{"formula": "hexagonal BaRh2In9", "sg": "P6/mmm", "xc": "r2SCAN meta-GGA", "ε2^inter(0.5 eV)": 17, "ε2^inter(0.75 eV)": 27, "ε2^inter(1 eV)": 38, "ε2^inter(1.25 eV)": 58, "ε2^inter(1.5 eV)": 58, "ε2^inter(2 eV)": 29}
{"formula": "tetragonal Ba2Ca2BiSbN", "sg": "I4mm", "xc": "r²SCAN+rVV10", "shortest Ca–N bond length [Å]": 2.49, "shortest Ba–N bond length [Å]": 2.83, "shortest Ca–Sb bond length [Å]": 3.33, "shortest Ca–Bi bond length [Å]": 3.38}
{"formula": "hexagonal Mg2IrAl3", "sg": "P6_3/mmc", "xc": "r2SCAN meta-GGA", "bulk modulus B [GPa]": 108}
{"formula": "hexagonal Mg3AgAu5", "sg": "P6_3/mcm", "xc": "r2SCAN meta-GGA", "reflectance at 450 nm [%]": 72, "reflectance at 550 nm [%]": 78, "reflectance at 633 nm [%]": 84, "reflectance at 650 nm [%]": 84}
{"formula": "monoclinic C8H11ClCoN3O5P", "sg": "C2/m", "xc": "r²SCAN+rVV10", "electric field gradient Vzz at Cl [×10²¹ V/m²]": -6.51, "ηQ(Cl)": 0.15, "magnitude of the Cl quadrupole coupling constant [MHz]": 12.9, "highest pure quadrupole resonance frequency of chlorine [MHz]": 6.45}
{"formula": "cubic NiPtZnAl", "sg": "F-43m", "xc": "r2SCAN meta-GGA", "Al 3p orbital occupancy per atom": 2.7, "centre of gravity of the occupied Al 3p states with respect to the Fermi energy [eV]": -4.56}
{"formula": "monoclinic LiBiB2O5", "sg": "C2/c", "xc": "HSE06 hybrid DFT", "calculated E_gap [eV]": 4.8}
{"formula": "rhombohedral Ca2YPt9", "sg": "R-3m", "xc": "r2SCAN meta-GGA", "(ρλ)_max (worst transport axis) [×10⁻¹⁶ Ω m²]": 25.5}
{"formula": "tetragonal CaRhGaGe2", "sg": "I-4m2", "xc": "r2SCAN meta-GGA", "Rh 4d orbital occupancy per atom": 8.5, "centre of gravity of the occupied Rh 4d states with respect to the Fermi energy [eV]": -2.46, "Ga 4s orbital occupancy per atom": 1.0, "centre of gravity of the occupied Ga 4s states with respect to the Fermi energy [eV]": -7.86, "Ga 4p orbital occupancy per atom": 2.2, "centre of gravity of the occupied Ga 4p states with respect to the Fermi energy [eV]": -4.61}
{"formula": "triclinic FeB2O4", "sg": "P-1", "xc": "r²SCAN+U", "volume [Å3/atom]": 8}
{"formula": "triclinic Mn7Sn(PO4)12", "sg": "P1", "xc": "r²SCAN+U", "PDOS(EF) of manganese 3d orbitals per eV per atom of Mn": 0.13, "PDOS(EF) of tin 5s orbitals per eV per atom of Sn": 0.003, "PDOS(EF) of tin 5p orbitals per eV per atom of Sn": 0.005, "PDOS(EF) of phosphorus 3p orbitals per eV per atom of P": 0.003, "PDOS(EF) of oxygen 2p orbitals per eV per atom of O": 0.40}
{"formula": "cubic Y6Zn23P", "sg": "Fm-3m", "xc": "r2SCAN meta-GGA", "CIELAB lightness L*": 81, "redness (a*)": 1, "color parameter b*": 4, "CIELAB chroma C*": 4}